Calculated properties

At the HSE06 level, SnZnCu2Se2S2 in No. 35 (remark: doubtful) shows a calculated energy gap of 0.7 eV.